First-principles data

crystal; symmetry; case; functional; remark; result
GaAs; -; aluminum-on-gallium substitution (AlGa), neutral charge state, defect density 1×10²⁰ cm⁻³; HSE06 (partly with r2SCAN force constants) + T-matrix and Boltzmann transport; the same calculation in r2SCAN missed its lab check; "mean phonon-defect scattering rate from the mass change alone (0.5 THz) 0.0039 ns⁻¹; mean phonon-defect scattering rate from the mass change alone (1 THz) 0.069 ns⁻¹; mean phonon-defect scattering rate from the mass change alone (1.5 THz) 0.44 ns⁻¹; mean phonon-defect scattering rate from the mass change alone (2 THz) 2.7 ns⁻¹; mean phonon-defect scattering rate from the mass change alone (3 THz) 22 ns⁻¹; mean phonon-defect scattering rate from the mass change alone (4 THz) 4.7 ns⁻¹"
the gas-phase reaction SiCl3(acac) → SiCl2(acac) + Cl; -; acac: acetylacetonato; a collision-limit estimate on r2SCAN-D4//PBE0-D3(BJ); not checked against measurements; "log10 of an upper bound on the high-pressure rate constant in s⁻¹ (200 °C) -13.6; log10 of an upper bound on the high-pressure rate constant in s⁻¹ (300 °C) -8.3; log10 of an upper bound on the high-pressure rate constant in s⁻¹ (400 °C) -4.5"
a free-standing (-101) film of 8 cation layers cut from monoclinic (P21/c) ZrO2; -; at +1.5% biaxial strain, bare; r2SCAN+rVV10; not checked against measurements; "spacing between cation layers 1 and 2 (counted from the surface, mean of both faces) 1.702 Å; spacing between cation layers 2 and 3 (counted from the surface, mean of both faces) 1.832 Å; spacing between cation layers 3 and 4 (counted from the surface, mean of both faces) 1.972 Å; spacing between cation layers 4 and 5 (counted from the surface, mean of both faces) 1.862 Å"
a-InGaZnO₄ (low density, 4.75 g/cc); -; Zn atom (bonded to 5 O at 1.88 to 2.46 Å), pristine, quenched model 2; r2SCAN with semicore states; "such values missed their lab check; a learned potential made the glass"; quadrupole coupling C_Q of ⁶⁷Zn -29.0 MHz
methylated amorphous SiO2 (a model of SiOCH), with 2.8 Si-CH3 and 1.4 OH per nm²; -; "AlCl3 adsorbed on a full inhibitor layer of (dimethylamino)trimethylsilane (bound by SiMe3(NMe2) + H* → SiC3H9* + C2H7N; 0.7 per nm²), 1.45 nm² cell"; r2SCAN+rVV10; "one patch of a glass that a learned potential made; the slab may have a lower form"; "shortest distance from the molecule's Al to the surface's O 1.93 Å; height of the precursor's Al above the undisturbed layer's top heavy atom -1.5 Å; net Bader charge of the adsorbed molecule 0.01 e"
amorphous HfO₂ bearing 6.7 OH per nm², with adsorbed TaF₅; -; coverage 0.84 × 10¹⁴ cm⁻², molecular state; r2SCAN+rVV10; "not checked against measurements; one small patch, and a learned potential made the glass; counts from the monomer, though the vapour can be largely dimers"; adsorption energy (negative if bound) -2.56 eV
polar orthorhombic (Pca21) HfO2 with Mg on 3.12% of the cation sites and compensating vacancies on 1.56% of the O sites; -; clamped to the polar phase's (111) plane at +3% biaxial strain, in its own lowest orientation, one quasi-random Hf31MgO63 cell; r2SCAN+rVV10; not checked against measurements; energy relative to the polar Pca21 film 0.0 meV per formula unit
Zr-doped anatase TiO₂ (1 Zr replacing Ti per 8 f.u.); -; (001) film at +2% biaxial strain, space group P2, the ideal anatase cell's axes a ≤ b; PBEsol on r2SCAN+rVV10 geometries; this method missed its lab check; "optical permittivity along a 6.40; optical permittivity along b 6.40; optical permittivity along c 6.02"
Mo₂BC; Cmcm; structure optimized with r2SCAN, axes chosen so that b > a > c; PBEsol; the lattice has imaginary phonons at 295 K in one or more functionals; mean Fermi velocity 5.22 ×10⁵ m/s
gas-phase dissociative ionization e⁻ + SiMe2(SMe) → SiMe2⁺ + SMe + 2 e⁻; -; -; B2GP-PLYP-D3(BJ)//ωB97X-D3(BJ); not checked against measurements; thermochemical threshold energy at 0 K 10.37 eV
Ni(acac)2 adsorbed on Ni/Si-terminated NiSi(111) precovered with 1.3 acac per nm²; -; 1.54 nm² cell, acac: acetylacetonate; rev-vdW-DF2; -; "shortest bond from adsorbate Ni to surface Si 2.23 Å; shortest bond from adsorbate Ni to surface Ni 2.43 Å; shortest bond from adsorbate C to surface Si 2.00 Å; shortest bond from adsorbate O to surface Si 1.72 Å; longest C-C bond length within the adsorbate 1.53 Å; longest C-O bond length within the adsorbate 1.44 Å"
Nb; Im3̄m; substitutional iodine (INb); PBEsol + defect scattering theory; -; residual resistivity in the dilute limit 5.69 μΩ cm per at.%
fluorinated α-Al₂O₃(0001), θ(F) = 10.2 nm⁻²; -; reaction Al* + 3 F* + 2 NH3(g) → Al vacancy + AlF3(NH3)2(g) at a top Al atom (originally bonded to 3 F and 3 O), with surface reconstruction, 1.37 nm² surface cell; HSE06-D3(BJ)//r2SCAN+rVV10; "not checked against measurements; the starting site has a lower form; the surface has many rebuilt forms, and lower ones may exist"; overall reaction energy per atom removed 1.82 eV
bare rutile SnO2(110); -; ordered monolayer of the thiol C8H18S (R-SH → RS* + H*, R = octyl, H* on a surface anion); rev-vdW-DF2; "not checked against measurements; sensitive to the slab's thickness; a small difference, which magnifies errors; at one density or more, the slab's gap closes, so charge may pass between its sides"; reaction energy per added molecule (on going from 3.11 to 4.66 per nm², negative if favourable) -0.7 eV
NiAl; Pm-3m; free-standing 1.82 nm thick (110) film, 9 atomic layers, with 8.6 F atoms/nm² adsorbed in an ordered layer on the top face; r²SCAN; not checked against measurements; adsorption energy per F atom (against ½ F2, negative if bound, without zero-point energy) -3.86 eV
SnHCl⁻ + H dissociation channel of isolated SnH₂Cl⁻; -; -; ωB97M-V//ωB97X-D3(BJ); not checked against measurements; dissociation energy at 0 K 2.74 eV
otherwise clean Si(001)-2×1; -; reaction Cl* + H* → HCl(g) (recombinative desorption) at the two atoms of one dimer (Si-Cl and Ge-H), 2.36 nm² cell; RPBE//r2SCAN+rVV10; "r2SCAN+rVV10 missed its lab check on barriers; a lower path may exist; no saddle was found"; activation barrier 1.82 eV
amorphous Si₃N₄ surface terminated with 4.3 NH₂ and 4.3 NH per nm²; -; "etch step (*N)2SiF2 + H2O(g) → (*N)SiF2(OH) + *NH (H2O breaking the Si-N back bond; once the site has reacted with 1 HF), fourfold-coordinated Si, initially 1.59/1.61 Å from its F neighbors and 1.73/1.75 Å from its N neighbors, 1.73 Å bond dissociates, 1.16 nm² simulation cell"; r2SCAN+rVV10; "not checked against measurements; its edge-sharing tetrahedra may be unusually reactive; one patch of a glass that a learned potential made; one site of one small amorphous model; the surface is metastable, as it has a lower form"; reaction energy (from the separated reactants to the product) 0.66 eV
Ce-doped orthorhombic Pbcn HfO₂ with 6.25% of cation sites doped; -; εxx = εyy = -2% referred to the polar phase's (001) plane, this phase's own lowest-energy orientation, one SQS realization, Hf₃₀Ce₂O₆₄; r²SCAN; not checked against measurements; energy relative to the polar Pca21 film -11.5 meV per formula unit
reaction SiCl(NCO)(g) + e⁻ → Si(NCO)⁺(g) + Cl⁻(g) + e⁻; -; -; r2SCAN-D4//ωB97X-D3(BJ); not checked against measurements; thermochemical threshold energy at 0 K 7.94 eV
Mn at the Σ5 (210)[001] symmetric tilt grain boundary of Rh (fcc); -; 1.24 solutes per nm² of boundary; RPBE; "the same calculation in r2SCAN missed its lab check; the functionals disagree on the sign"; segregation energy from its most stable site in bulk Rh (negative if bound) (most stable site) 0.00 eV
Cl atom loss from gaseous IrCl₃Br to form IrCl₂Br; -; -; PBE0-D3(BJ)//ωB97X-D3(BJ); "not checked against measurements; a ground state's spin is unsure"; bond dissociation energy at 0 K 2.32 eV
the gas-phase reaction Ta(NtBu)(NEtMe)3 + H2 → Ta(NtBu)H(NEtMe)2 + HNEtMe; -; -; transition-state theory on ωB97M(2)//PBE0-D3(BJ); not checked against measurements; "log10 of the rate per molecule in s⁻¹ under 100 Pa of the co-reactant (200 °C) -7.9; log10 of the rate per molecule in s⁻¹ under 100 Pa of the co-reactant (300 °C) -5.9; log10 of the rate per molecule in s⁻¹ under 100 Pa of the co-reactant (400 °C) -4.5"
an O vacancy with added 2 H near the interface of amorphous HfO2 on amorphous InGaZn4O7; -; 1.8 Å into the amorphous HfO2 from interface 1; HSE06; one site in one model; net spin moment (charge state 0) 0.00 μB
Si(100)-(2×1), with one NH2 and one H on each dimer, and every NH2 on the same side of the row; -; "band of the Mo-Cl stretch of Cl bonded to Mo (mixed with the wag of NH2 bonded to Si; 2 modes per cell) at the reacting site after the step N-H* + MoO2Cl2 → N-MoO2Cl* + HCl, 1.2 nm² cell"; rev-vdW-DF2; the product may have lower forms; mean length of the stretching bonds 2.287 Å
gaseous SiBr4; -; 10 Pa mixed with 100 Pa of N₂; unimolecular rate theory on ωB97M-V//PBE0-D3(BJ); this method missed its lab check on main-group rates; "log10 of an upper bound on the total one-step unimolecular decomposition rate in s⁻¹ (100 °C) -33.3; log10 of an upper bound on the total one-step unimolecular decomposition rate in s⁻¹ (200 °C) -23.1; log10 of an upper bound on the total one-step unimolecular decomposition rate in s⁻¹ (300 °C) -16.6; log10 of an upper bound on the total one-step unimolecular decomposition rate in s⁻¹ (400 °C) -12.1"
the gas-phase reaction SiF(NMe2)3 → SiF(NMe2)2 + NMe2; -; -; a collision-limit estimate on ωB97M(2)//PBE0-D3(BJ); not checked against measurements; "log10 of an upper bound on the high-pressure rate constant in s⁻¹ (200 °C) -26.9; log10 of an upper bound on the high-pressure rate constant in s⁻¹ (300 °C) -18.6; log10 of an upper bound on the high-pressure rate constant in s⁻¹ (400 °C) -12.8"
isolated Br atom on suspended pristine monolayer h-BN; -; -; RPBE-D3(0) on r2SCAN+rVV10 geometries; "r2SCAN+rVV10 missed the one such barrier measured; bonds of the sheet break open; partly strain, at r2SCAN+rVV10's lattice constant"; "energy relative to the free atom (at the transition state for passing through) 9.24 eV; energy relative to ½ Br2 (at the transition state for passing through) 10.35 eV"
gas-phase dissociative ionization e⁻ + Co(allyl)(CO)2 → Co(allyl)(CO) + CO⁺ + 2 e⁻; -; -; r2SCAN-D4//ωB97X-D3(BJ); "not checked against measurements; the double hybrid and the other functionals disagree"; thermochemical threshold energy at 0 K 15.98 eV
Ru deposition on the (101̄5) face of Ru via thermal ALD half-cycles of Ru(acac)3 and N₂H₄; -; doses: 10 Pa for 2 s then 100 Pa for 10 s, with 5 s purges, acac: acetylacetonate; a mean-field microkinetic model on rev-vdW-DF2 (worse than guessing on published processes); "this model missed its lab check; every site acts as a step edge in the model; the precursor already loosens a ligand as it lands; the model has no sink for the precursor's carbon, so any that stays limits growth; no sign that the precursor is stable; rests on which adsorbates are assumed to crowd each other; the precursor may go on decomposing, so the real window may end far lower; the film may be impure"; highest temperature of the ALD window (scanned from 50 to 400 °C) 400 °C
Al(N(CH3)2)2Cl adsorbed on Al-terminated θ-CuAl2(001); -; -; rev-vdW-DF2; -; "shortest bond from adsorbate Al to surface Al 2.63 Å; shortest bond from adsorbate N to surface Al 2.01 Å; longest Al-N bond length within the adsorbate 1.96 Å; longest C-N bond length within the adsorbate 1.49 Å; Al-Cl bond length within the adsorbate 2.16 Å"
gas-phase reaction ZrCl3(NHMe) → ZrHCl3 + HN=CH2; -; -; ωB97M-V//PBE0-D3(BJ); not checked against measurements; "reaction enthalpy at 298 K 235.3 kJ/mol; Gibbs energy of reaction at 298 K and 1 bar 190 kJ/mol; Gibbs energy of reaction at 500 K and 1 bar 158 kJ/mol; Gibbs energy of reaction at 700 K and 1 bar 126 kJ/mol"